Computed values

Task: estimate the HSE06 + spin-orbit coupling result for holes in CuAlGeSe4 (space group I-4).
Answer: max. power factor/τ (T = 300 K) 18 ×10¹⁰ W/(m K² s), max. power factor/τ (T = 600 K) 49 ×10¹⁰ W/(m K² s) and max. power factor/τ (T = 900 K) 72 ×10¹⁰ W/(m K² s)